First-principles data

- atomic O adsorbed on Si-terminated CoSi2(111) precovered with 3.6 CO per nm², 1.12 nm² cell: rev-vdW-DF2 smallest bond length between O of the adsorbate and Si of the surface 1.61 Å, smallest bond length between O of the adsorbate and Co of the surface 2.04 Å
- O2 adsorbed on bare NiSi(010), in the setting Pnma, whose b is the shortest axis, coverage 0.89 per nm², intact: r²SCAN+rVV10 (remark: the thin slab distorts; the surface is metastable, as it has a lower form; at best metastable, as a reacted form is lower in r2SCAN+rVV10) shortest O_ads–Si_surf bond distance 1.69 Å, largest change in O-O bond length on adsorption 0.286 Å
- OH adsorbed on Si-terminated tetragonal MoSi2(112) precovered with 12.1 O per nm², 1.24 nm² cell: rev-vdW-DF2 (remark: the surface itself rearranges; the layer rearranges into a higher form than its reference, and a lower one may exist; the layer has a lower arrangement that the search missed; may include a further rebuilding of the surface) smallest bond length between O of the adsorbate and Si of the surface 1.63 Å, O–H bond distance in the adsorbate 0.97 Å